DFT results

Calculations on Cd at a substitutional site in cubic diamond (carbon) (0 charge state, spin-1, near-C_3v symmetry) with DD-PBE0 on HSE06 geometries (remark: such values missed their lab check; not corrected for spin contamination) yield a zero-field splitting D (spin-spin part only) of 2276 MHz and a size of the zero-field splitting E (spin-spin part only) of 0.00 MHz.

With DFT-HSE06, we obtain for substitutional P on the C site complexed with substitutional Mg on the Si site in 4H-carborundum in P63mc, no. 186 (4H, charge +1, S = 1, quasi-cubic C and Si sites, approx. Cs symmetry) (remark: such values missed their lab check; not corrected for spin contamination) a zero-field splitting D (spin-spin part only) of -2152 MHz and a size of the zero-field splitting E (spin-spin part only) of 596 MHz.

Calculations on a Mg-site vacancy complexed with substitutional N on the O site in magnesium monoxide in Fm-3m, no. 225 (net charge +1, S = 1 spin state, roughly Cs-symmetric) with r2SCAN on HSE06 geometries (remark: such values missed their lab check; not corrected for spin contamination) yield a zero-field splitting D (spin-spin part only) of 41154 MHz and a size of the zero-field splitting E (spin-spin part only) of 211 MHz.